Task: estimate the PBEsol result for KNbO3 (perovskite) ((111) epitaxial film at a biaxial misfit strain of -2%, R3m phase) (remark: not checked against measurements).
Answer: ω_min of the optical phonons at Γ (20-atom cell, nonanalytic term excluded) 107 cm^-1 and highest optic-mode wavenumber at the Brillouin-zone centre (cell of 20 atoms, LO–TO splitting omitted) 914 cm^-1

Task: estimate the PBEsol result for a (001) superlattice of rock-salt MgO and ZnO (1 and 1 cation planes in turn, stress-free, space group P4/mmm) (remark: not checked against measurements).
Answer: ω_min of the optical phonons at Γ (8-atom cell, nonanalytic term excluded) 144 cm^-1 and highest optic-mode wavenumber at the Brillouin-zone centre (cell of 8 atoms, LO–TO splitting omitted) 497 cm^-1

Q: What does PBEsol give for SrTiO3 (perovskite, 8 f.u. cell, 1 Ba in place of Sr, 1 Hf in place of Ti) (one quasi-random cell, stress-free, space group R3) (remark: not checked against measurements)?
A: The ω_min of the optical phonons at Γ (40-atom cell, nonanalytic term excluded) is 70 cm^-1 and the highest optic-mode wavenumber at the Brillouin-zone centre (cell of 40 atoms, LO–TO splitting omitted) is 833 cm^-1.

Task: estimate the PBEsol result for the RP-type layered perovskite Ba4Ti3O10 ((001) thin film, biaxial strain ε = 0%, Fmm2 symmetry) (remark: not checked against measurements).
Answer: ω_min of the optical phonons at Γ (34-atom cell, nonanalytic term excluded) 62 cm^-1 and highest optic-mode wavenumber at the Brillouin-zone centre (cell of 34 atoms, LO–TO splitting omitted) 755 cm^-1

Q: What does PBEsol give for rutile TiO2 with 4 interstitial H and 1 Ti vacancy in 16 formula units (relaxed to zero stress, lowest-energy configuration sampled, SG P1) (remark: not checked against measurements; the rutile cell can't hold a distortion that may lower it)?
A: The ω_min of the optical phonons at Γ (51-atom cell, nonanalytic term excluded) is 50 cm^-1 and the highest optic-mode wavenumber at the Brillouin-zone centre (cell of 51 atoms, LO–TO splitting omitted) is 3412 cm^-1.

Q: What does PBEsol give for rocksalt CaO with 8 Ca replaced by Be in a supercell of 16 formula units (single stress-free SQS cell, P1) (remark: not checked against measurements; the rock-salt cell is probably only metastable; the rock-salt cell is partly reconstructed)?
A: The ω_min of the optical phonons at Γ (32-atom cell, nonanalytic term excluded) is 80 cm^-1 and the highest optic-mode wavenumber at the Brillouin-zone centre (cell of 32 atoms, LO–TO splitting omitted) is 1090 cm^-1.

Q: What does PBEsol give for rock-salt MgO with 2 B for Mg and 2 N for O in 16 formula units (lowest arrangement found, stress-free, space group Cc) (remark: not checked against measurements; the rock-salt cell is probably only metastable)?
A: The ω_min of the optical phonons at Γ (32-atom cell, nonanalytic term excluded) is 176 cm^-1 and the highest optic-mode wavenumber at the Brillouin-zone centre (cell of 32 atoms, LO–TO splitting omitted) is 1235 cm^-1.

Q: What does PBEsol give for Mg/Sb co-substituted anatase TiO2 with 1 Mg and 2 Sb on the Ti sublattice per 16 f.u. (relaxed to zero stress, lowest-energy configuration sampled, SG C2) (remark: not checked against measurements)?
A: The ω_min of the optical phonons at Γ (48-atom cell, nonanalytic term excluded) is 66 cm^-1 and the highest optic-mode wavenumber at the Brillouin-zone centre (cell of 48 atoms, LO–TO splitting omitted) is 840 cm^-1.